Br4Cl2HfRb2 (C2/m)
functional: r²SCAN+SOC
hole-band spin splitting: 0.00 meV
coefficient α of the SOC-induced valence-band spin splitting: 0.00 eV Å
conduction-band spin-orbit splitting ΔSO: 0.29 eV
energy separation of the spin-split conduction bands: 0.00 meV
linear spin-splitting coefficient of the conduction band: 0.00 eV Å

Na2H2Te (C2/c)
functional: r²SCAN+SOC
hole-band spin splitting: 0.00 meV
coefficient α of the SOC-induced valence-band spin splitting: 0.00 eV Å
energy separation of the spin-split conduction bands: 0.00 meV
linear spin-splitting coefficient of the conduction band: 0.00 eV Å

B2O6RaSn (R-3)
functional: r²SCAN+SOC
hole-band spin splitting: 0.00 meV
coefficient α of the SOC-induced valence-band spin splitting: 0.00 eV Å
energy separation of the spin-split conduction bands: 0.00 meV
linear spin-splitting coefficient of the conduction band: 0.00 eV Å

CuRb3S2 (R-3c)
functional: r²SCAN+SOC
hole-band spin splitting: 0.00 meV
coefficient α of the SOC-induced valence-band spin splitting: 0.00 eV Å
energy separation of the spin-split conduction bands: 0.00 meV
linear spin-splitting coefficient of the conduction band: 0.00 eV Å

Cl2F3Rb5 (C2/m)
functional: r²SCAN+SOC
hole-band spin splitting: 0.00 meV
coefficient α of the SOC-induced valence-band spin splitting: 0.00 eV Å
energy separation of the spin-split conduction bands: 0.00 meV
linear spin-splitting coefficient of the conduction band: 0.00 eV Å

CsLiBeBr4 (P21/m)
functional: r²SCAN+SOC
hole-band spin splitting: 0.00 meV
coefficient α of the SOC-induced valence-band spin splitting: 0.00 eV Å
energy separation of the spin-split conduction bands: 0.00 meV
linear spin-splitting coefficient of the conduction band: 0.00 eV Å

C13H11N3O (P-1)
functional: r²SCAN+SOC
hole-band spin splitting: 0.00 meV
coefficient α of the SOC-induced valence-band spin splitting: 0.00 eV Å
energy separation of the spin-split conduction bands: 0.00 meV
linear spin-splitting coefficient of the conduction band: 0.00 eV Å

BiFO3S (P2_1/m)
functional: r²SCAN+SOC
hole-band spin splitting: 0.00 meV
coefficient α of the SOC-induced valence-band spin splitting: 0.00 eV Å
energy separation of the spin-split conduction bands: 0.00 meV
linear spin-splitting coefficient of the conduction band: 0.00 eV Å

In2O6Zn3 (P1)
functional: r²SCAN+SOC
hole-band spin splitting: 0.00 meV
coefficient α of the SOC-induced valence-band spin splitting: 0.05 eV Å
energy separation of the spin-split conduction bands: 0.00 meV

CuNbS3 (Pnma)
functional: r²SCAN+SOC
hole-band spin splitting: 0.00 meV
coefficient α of the SOC-induced valence-band spin splitting: 0.00 eV Å
energy separation of the spin-split conduction bands: 0.00 meV
linear spin-splitting coefficient of the conduction band: 0.00 eV Å

Ba3O6RhSc (R-3c)
functional: r²SCAN+SOC
hole-band spin splitting: 0.00 meV
coefficient α of the SOC-induced valence-band spin splitting: 0.00 eV Å
energy separation of the spin-split conduction bands: 0.00 meV
linear spin-splitting coefficient of the conduction band: 0.00 eV Å

Ga2P2Sr (R-3m)
functional: r²SCAN+SOC
hole-band spin splitting: 0.00 meV
coefficient α of the SOC-induced valence-band spin splitting: 0.00 eV Å
energy separation of the spin-split conduction bands: 0.00 meV
linear spin-splitting coefficient of the conduction band: 0.00 eV Å

CaO3 (Aea2)
functional: r²SCAN+SOC
hole-band spin splitting: 0.00 meV
energy separation of the spin-split conduction bands: 0.00 meV

AgBaLaSTe2 (Cmcm)
functional: r²SCAN+SOC
hole-band spin splitting: 0.00 meV
coefficient α of the SOC-induced valence-band spin splitting: 0.00 eV Å
energy separation of the spin-split conduction bands: 0.00 meV
linear spin-splitting coefficient of the conduction band: 0.00 eV Å

C24H16N2 (P-1)
functional: r²SCAN+SOC
hole-band spin splitting: 0.00 meV
coefficient α of the SOC-induced valence-band spin splitting: 0.00 eV Å
energy separation of the spin-split conduction bands: 0.00 meV
linear spin-splitting coefficient of the conduction band: 0.00 eV Å

C13H11BrO5 (P-1)
functional: r²SCAN+SOC
hole-band spin splitting: 0.00 meV
coefficient α of the SOC-induced valence-band spin splitting: 0.00 eV Å
energy separation of the spin-split conduction bands: 0.00 meV
linear spin-splitting coefficient of the conduction band: 0.00 eV Å

YAg3Sc2Se6 (C2/m)
functional: r²SCAN+SOC
hole-band spin splitting: 0.00 meV
coefficient α of the SOC-induced valence-band spin splitting: 0.00 eV Å
energy separation of the spin-split conduction bands: 0.00 meV
linear spin-splitting coefficient of the conduction band: 0.00 eV Å

AgS8Y5 (I-4)
functional: r²SCAN+SOC
hole-band spin splitting: 0.00 meV
energy separation of the spin-split conduction bands: 0.00 meV

Na2ZnPtO4 (P2/m)
functional: r²SCAN+SOC
hole-band spin splitting: 0.00 meV
coefficient α of the SOC-induced valence-band spin splitting: 0.00 eV Å
energy separation of the spin-split conduction bands: 0.00 meV
linear spin-splitting coefficient of the conduction band: 0.00 eV Å

AgBaInTe3 (P2_1/m)
functional: r²SCAN+SOC
hole-band spin splitting: 0.00 meV
coefficient α of the SOC-induced valence-band spin splitting: 0.00 eV Å
energy separation of the spin-split conduction bands: 0.00 meV
linear spin-splitting coefficient of the conduction band: 0.00 eV Å

alpha-uranophane (CaU2Si2O10(OH)2·5H2O)
functional: r²SCAN+SOC
hole-band spin splitting: 0.00 meV
energy separation of the spin-split conduction bands: 1 meV

Br8Na2Sr3 (C2/m)
functional: r²SCAN+SOC
hole-band spin splitting: 0.00 meV
coefficient α of the SOC-induced valence-band spin splitting: 0.00 eV Å
energy separation of the spin-split conduction bands: 0.00 meV
linear spin-splitting coefficient of the conduction band: 0.00 eV Å

BrCl2Cs4H (P2/m)
functional: r²SCAN+SOC
hole-band spin splitting: 0.00 meV
coefficient α of the SOC-induced valence-band spin splitting: 0.00 eV Å
energy separation of the spin-split conduction bands: 0.00 meV
linear spin-splitting coefficient of the conduction band: 0.00 eV Å

Cd2(SO4)(OH)2 (P21/c)
functional: r²SCAN+SOC
hole-band spin splitting: 0.00 meV
coefficient α of the SOC-induced valence-band spin splitting: 0.00 eV Å
energy separation of the spin-split conduction bands: 0.00 meV
linear spin-splitting coefficient of the conduction band: 0.00 eV Å

La2(SeO3)3 (Pnma)
functional: r²SCAN+SOC
hole-band spin splitting: 0.00 meV
coefficient α of the SOC-induced valence-band spin splitting: 0.00 eV Å
energy separation of the spin-split conduction bands: 0.00 meV
linear spin-splitting coefficient of the conduction band: 0.00 eV Å

Rb6H2ICl3 (C2/m)
functional: r²SCAN+SOC
hole-band spin splitting: 0.00 meV
coefficient α of the SOC-induced valence-band spin splitting: 0.00 eV Å
energy separation of the spin-split conduction bands: 0.00 meV
linear spin-splitting coefficient of the conduction band: 0.00 eV Å

Na5NbP4Sr (Cc)
functional: r²SCAN+SOC
hole-band spin splitting: 5 meV
energy separation of the spin-split conduction bands: 0.00 meV

K3Na3CdBr8 (R-3m)
functional: r²SCAN+SOC
hole-band spin splitting: 0.00 meV
coefficient α of the SOC-induced valence-band spin splitting: 0.00 eV Å
energy separation of the spin-split conduction bands: 0.00 meV
linear spin-splitting coefficient of the conduction band: 0.00 eV Å

(C4H10N2)(C6H6O2) (P-1)
functional: r²SCAN+SOC
hole-band spin splitting: 0.00 meV
coefficient α of the SOC-induced valence-band spin splitting: 0.00 eV Å
energy separation of the spin-split conduction bands: 0.00 meV
linear spin-splitting coefficient of the conduction band: 0.00 eV Å

CsNaO3Ti (Cmcm)
functional: r²SCAN+SOC
hole-band spin splitting: 0.00 meV
coefficient α of the SOC-induced valence-band spin splitting: 0.00 eV Å
energy separation of the spin-split conduction bands: 0.00 meV
linear spin-splitting coefficient of the conduction band: 0.00 eV Å

NaPSe4Zn (I-4)
functional: r²SCAN+SOC
hole-band spin splitting: 58 meV
energy separation of the spin-split conduction bands: 0.00 meV

Br2F10Si (P2_1/c)
functional: r²SCAN+SOC
hole-band spin splitting: 0.00 meV
coefficient α of the SOC-induced valence-band spin splitting: 0.00 eV Å
energy separation of the spin-split conduction bands: 0.00 meV
linear spin-splitting coefficient of the conduction band: 0.00 eV Å